Simulation summary

Compound, Symmetry, Method, Result
tetragonal In4Au4Ba, No. 137, r²SCAN, C_abs/V of a small sphere in water (400–700 nm) 17 μm²/μm³; C_abs/V of a small sphere in water (700–1350 nm) 4.2 μm²/μm³
trigonal PdHgCl6, No. 163, r2SCAN+rVV10, electron DOS effective mass 14 m0; effective DOS Nc (T = 300 K) 1.3e+21 per cm³; energy separation between the two lowest conduction bands 0.00 eV; effective hole mass 2.2 m0; hole DOS effective mass 9.3 m0; effective density of states for holes at T = 300 K 7.1e+20 per cm³
triclinic C13H13N3O3, No. 2, r2SCAN+rVV10, cell volume per atom 9.0 Å3/atom
tetragonal RhCr8, No. 139, r²SCAN, cell volume per atom 13.2 Å3/atom